First-principles data

formula; case; theory; result
CH3CHCHC(CH3)O adsorbed on Al-terminated Ni2Al3(10-11); -; rev-vdW-DF2; "nearest surface Al distance from adsorbate C 2.05 Å; nearest surface Al distance from adsorbate O 1.82 Å; r_max(C–C), adsorbate-internal bonds 1.53 Å; r(C–O) within the adsorbate 1.33 Å"
COH adsorbate on D0₂₃-type ZrAl3(110), Al termination; -; rev-vdW-DF2; "nearest surface Al distance from adsorbate C 2.04 Å; nearest surface Zr distance from adsorbate C 2.19 Å; nearest surface Al distance from adsorbate O 2.00 Å; r(C–O) within the adsorbate 1.50 Å; r(O–H) within the adsorbate 0.99 Å"
CCCHC(CF2)O adsorbed on Al/Cu-terminated θ-CuAl2(101); -; rev-vdW-DF2; "nearest surface Al distance from adsorbate C 2.00 Å; nearest surface Cu distance from adsorbate C 2.25 Å; nearest surface Al distance from adsorbate O 1.97 Å; r_max(C–C), adsorbate-internal bonds 1.46 Å; r(C–H) within the adsorbate 1.10 Å; r(C–O) within the adsorbate 1.40 Å"
CHC adsorbed on (110)-oriented, Al/Ir-terminated IrAl after predeposition of 15.6 Al atoms per nm²; cell cross-section 1.02 nm^2; rev-vdW-DF2; "nearest surface Al distance from adsorbate C 1.86 Å; C–C bond length in the adsorbate 1.44 Å; r(C–H) within the adsorbate 1.10 Å"